Crystal  System  Theory  Remark  Result
P21/c ZrO2 co-doped with 3.12% Al and 3.12% Ga on the cation sublattice, charge-compensated by vacancies on 1.56% of O sites  σ = 0, single SQS configuration, Zr30AlGaO63  HSE06 on r²SCAN+rVV10 geometries  not checked against measurements  calculated VBM–CBM gap (counting any defect levels) 5.2 eV
P21/c monoclinic phase of HfO2 with Sc dopants on 6.25% of cation sites and Ta co-dopants on 6.25%  σ = 0, single SQS configuration, Hf28Sc2Ta2O64  HSE06 on r²SCAN+rVV10 geometries  not checked against measurements  calculated VBM–CBM gap (counting any defect levels) 5.2 eV
wz-Al0.83Sc0.17N with a cation-site Gd concentration of 2.08%  σ = 0, Al39Sc8GdN48 SQS (one configuration), homogeneous P reversal, wurtzite → h-BN-like → inverted wurtzite  HSE06 on r²SCAN+rVV10 geometries  4f levels left out  calculated VBM–CBM gap (at the transition state) 3.5 eV
orthorhombic Pca2₁ ZrO2  +2% biaxial strain in the (001) plane of the film  G0W0@r²SCAN on r²SCAN+rVV10 geometries  not checked against measurements  calculated VBM–CBM gap 5.7 eV
La-substituted Pbca Hf0.5Zr0.5O2 (antipolar orthorhombic), La/(all cations) = 6.25%, compensating O vacancy site fraction = 1.56%  polar-phase (111) in-plane lattice, ε∥ = +3%, this phase in its lowest-energy epitaxial orientation, single quasirandom Hf15Zr15La2O63 supercell  PBEsol  not checked against measurements  calculated VBM–CBM gap (counting any defect levels) 3.8 eV
Pca2₁ HfO2 with 12.5% In on cation sites, compensated by vacancies on 3.12% of O sites  σ = 0, single SQS configuration, Hf28In4O62  r²SCAN  not checked against measurements  calculated VBM–CBM gap (counting any defect levels) 3.9 eV
monoclinic (P21/c) Hf0.5Zr0.5O2 with Pb on 6.25% of the cation sites and compensating vacancies on 3.12% of the O sites  stress-free, one quasi-random Hf15Zr15Pb2O62 cell  HSE06 on r²SCAN+rVV10 geometries  not checked against measurements  calculated VBM–CBM gap (counting any defect levels) 4.0 eV
monoclinic (P21/c) HfO2 with Sr on 3.12% of the cation sites and compensating vacancies on 1.56% of the O sites  clamped to the polar phase's (111) plane at +3% biaxial strain, in its own lowest orientation, one quasi-random Hf31SrO63 cell  HSE06 on r²SCAN+rVV10 geometries  not checked against measurements  calculated VBM–CBM gap (counting any defect levels) 5.3 eV